1. monoclinic MgSn3O4 (space group C2/m), free-standing 2D crystal, 2 layers: r2SCAN+D3(BJ) calculated energy band gap 1.8 eV
2. purple plague (AuAl2), Pb_Au, 1 in 16: HISS (remark: doubtful) density of states within about 0.4 eV of the Fermi energy 0.251 states/eV per atom
3. monoclinic In2Ga2Se3Te (space group Pm): rev-vdW-DF2 G_VRH 15.17 GPa, Hill-averaged Young's modulus 37.75 GPa, Poisson's ratio νH in the Hill approximation 0.244
4. trigonal Ba3Sc2BiO9 (space group P-3m1), Ca_Ba (site 2 of 2), 1 in 6: PBEsol substitution energy 0.4 eV
5. trigonal Ba6Pd2Zn (space group P-31m), (11-20) slab, 7.9 Å film: r2SCAN density of states within about 0.2 eV of the Fermi energy 0.896 states/eV per atom
6. CsBH4, (001) film, about 14 Å thick (on the ordered crystal's own axes), with F for the outermost H: PBEsol ionization potential 6.2 eV
7. tetragonal Sc2Pd2Ag (space group P4/mbm), (100) slab, 7.3 Å film: HISS WF 3.2 eV
8. orthorhombic LaIrAl (space group Pnma): PBEsol Debye temperature derived from elastic moduli 218.6 K
9. Sc3Ir2NiSn3 (space group P31m), neutral Sc-on-Ir antisite, 27-atom cell, from the pure elements: BEEF-vdW (remark: doubtful: it includes the strain energy of another functional's geometry) E_f 2.3 eV
10. Pt5Ag6, thin (100)-oriented layer, about 9 Å thick ({211} on the underlying cubic axes), with Pd for the outermost Pt: vdW-DF-cx calculated energy band gap 0.0 eV
11. orthorhombic PbVO3Cl (space group Pnma), (001) slab, 7.1 Å film: r2SCAN+rVV10 ionization potential 7.6 eV
12. rhombohedral InAlAsSb (space group R3m), (11-20) slab, 4.3 Å film: HISS EA 3.5 eV
13. hexagonal Cu3Sn2Bi (space group P63/mmc), (10-10) slab, 7.3 Å film: HSE06 (remark: doubtful: it includes the strain energy of another functional's geometry) surface energy σ 0.6 J/m²
14. hexagonal HfZr2TiN4 (space group P-6m2): r2SCAN density of states within about 0.2 eV of the Fermi energy 0.285 states/eV per atom
15. HfZrN2 (space group Pmmn): r2SCAN density of states within about 0.2 eV of the Fermi energy 0.296 states/eV per atom
16. tetragonal ZrPbO4 (space group I41/a): HSE06 calculated direct gap Eg,dir 3.151 eV